First-principles data

Calculations on Na$_2$O$_3$U [C2/m] with r²SCAN+U yield a net magnetic moment of 0.3 μB/atom.
Calculations on the 119Sn Mössbauer spectrum of C$_2$GeSnV$_4$ [P$\bar{6}$m2] with r2SCAN yield an isomer shift against CaSnO3 or SnO2 (Sn) of 1.96 mm/s, a quadrupole splitting (Sn) of 2.18 mm/s, a field gradient Vzz (Sn) of -26.3 ×10²¹ V/m² and a field gradient's asymmetry (Sn) of 0.00.
Calculations on CaCrIn5 [P4/mmm] with r²SCAN with spin–orbit coupling yield a magnetic anisotropy constant of 0.34 MJ/m³, a magnetic anisotropy energy of 0.36 meV per magnetic atom, a magnetic anisotropy field of 3.5 T, a magnetic hardness parameter of 2.66, a bound on the energy product of 12 kJ/m³ and a spin magnetisation of 0.25 T.
With r²SCAN+U shifted to the HSE06 gap, we obtain for Fe$_2$P$_2$O$_7$·2H$_2$O [P2$_1$/c] an onset of direct absorption at 1 per μm of 4.42 eV, a calculated onset above band gap of 0.34 eV, an onset of direct absorption at 10 per μm of 7.19 eV, a direct absorption at 589 nm of 0.00 per μm and an efficiency of an ideal solar cell 0.5 μm thick by direct absorption of 0.0 %.
With r2SCAN, we obtain for F$_3$Ga$_2$O$_9$P$_3$ [P6$_3$/m] a distance to the next valence band of 0.00 eV.
With r2SCAN, we obtain for AlGa$_3$In [C2/m] an interband ε2 (3 eV) of 8.4 and an interband ε2 (5 eV) of 1.9.
Calculations on Ir$_2$Y$_2$Zn [C2/c] with r2SCAN yield an electrons per atom (filled shells, Y 4d) of 2.1, a band centre from the Fermi level (filled shells, Y 4d) of -2.71 eV, an electrons per atom (filled shells, Ir 5d) of 8.2, a band centre from the Fermi level (filled shells, Ir 5d) of -2.70 eV, an electrons per atom (filled shells, Zn 3d) of 9.9 and a band centre from the Fermi level (filled shells, Zn 3d) of -7.15 eV.
Calculations on Au$_2$CoSn$_4$ [C2/m] with r2SCAN yield an elastic constant (C11) of 151 GPa, an elastic constant (C12) of 37.5 GPa, an elastic constant (C13) of 49.9 GPa, an elastic constant (C22) of 127 GPa, an elastic constant (C23) of 80.6 GPa and an elastic constant (C33) of 116 GPa.
Calculations on Ca$_3$In$_2$Zn [Cmmm] with r2SCAN yield a unscreened plasma energy of free electrons of 6.00 eV, a least unscreened plasma energy over polarisations of 5.90 eV, a lowest plasmon of 11.43 eV, a plasmonic quality −ε1/ε2 at 633 nm of 0.51, a sunlight absorbed by an opaque piece of 33 % and a daylight through a 10 nm film of 35 %.
Calculations on C$_3$Hf$_2$Nb$_4$P$_3$ [C2/c] with r2SCAN yield a formation energy of -1.0 eV/atom.
With r²SCAN+rVV10 shifted to the HSE06 gap, we obtain for C$_3$H$_{18}$ClLaNO$_{13}$P$_3$ [Cc] a refractive index at long wavelengths of 1.60, an electronic permittivity of 2.57, a refractive index at 589 nm of 1.62, a birefringence at long wavelengths of 0.017, a birefringence at 589 nm of 0.017 and a Abbe number of 70.
With r2SCAN, we obtain for KCrAlH6 [No. 187] an electron density of states mass of 1.7 m_e, an effective density of conduction states at 300 K of 5.3e+19 per cm³, a distance to the next conduction band of its spin of 0.37 eV, a hole mass of 0.59 m_e, a hole density of states mass of 1.7 m_e and an effective density of valence states at 300 K of 5.5e+19 per cm³.